Calculated properties

trigonal ScInTe2 (P-3m1), 1:1 superlattice; GGA-PBEsol; formation enthalpy -0.81 eV atom⁻¹
monoclinic Ag2AlInSe4 (Pm), 1:1 superlattice; r²SCAN; D(E) averaged from about 0.4 eV below to about 0.4 eV above EF 0.052 states/eV per atom